Computed values

A manganese substitutional on indium in InS (space group Pnnm) (1/16 substitution) was studied in r2SCAN meta-GGA, where its total magnetization of the cell equals 4 μ_B and its largest atomic spin magnetic moment equals 4.106 μ_B.
A zinc substitutional on chromium in K₂LiCrF₆ (space group Fm-3m) (1/4 substitution) was studied in r2SCAN meta-GGA, where its total magnetization of the cell equals 8 μ_B and its largest atomic spin magnetic moment equals 2.559 μ_B.
Within BLYP, Sb substituting for Mg in Ba2MgMoO6 (space group Fm-3m) (1 in 4) is found to have a total magnetization of the cell of 2.926 μ_B and a largest atomic spin magnetic moment of 0.707 μ_B.
Within r2SCAN meta-GGA, N substituting for O (next to 3 Mg and 3 Zn) in MgZn3O4 (space group P21/m) (1 in 16) is found to have a total magnetization of the cell of 1 μ_B and a largest atomic spin magnetic moment of 0.470 μ_B.
A germanium substitutional on antimony in Ca₂MnSbO₆ (space group C2/m) (1/4 substitution) was studied in r2SCAN meta-GGA (remark: not the ground state), where its total magnetization of the cell equals 15 μ_B and its largest atomic spin magnetic moment equals 3.304 μ_B.
Within vdW-DF-cx, Pb substituting for Bi in Ba2BiTaO6 (space group R-3) (1 in 4) (remark: doubtful) is found to have a total magnetization of the cell of 0.407 μ_B and a largest atomic spin magnetic moment of 0.098 μ_B.
Within rVV10, a neutral barium-site vacancy (11-fold site) in Ba₂SiS₄ (space group Ama2) (28-atom host supercell) (remark: doubtful: the moment doesn't fit the electron count, so bands are partly filled on this k-mesh) is found to have a total magnetization of the cell of 1.001 μ_B and a largest atomic spin magnetic moment of 0.303 μ_B.
Within DFT-LDA, Au substituting for Mg in MgLaNO (space group Pmc21) (1 in 8) (remark: doubtful) is found to have a total magnetization of the cell of 0.000 μ_B and a largest atomic spin magnetic moment of 0.000 μ_B.